HSE06 gives Cu2Ga2Te3Se in C2, no. 5 (temperature: 300) a lattice thermal conductivity along c at 300 K by the Boltzmann equation in HSE06 of 7.35 W/(m K).